First-principles data

Crystal, Symmetry, Case, Theory, Remark, Result
Ti2Hf4SiGeO16, "Pmmm, orthorhombic", -, PBE, -, hole mass (harmonic mean over directions) 1.919 m_e
InAlPAs, R3m, "(11-20) surface, 16.3 Å film", PBE, doubtful: it includes the strain energy of another functional's geometry, surface energy 0.5 J/m²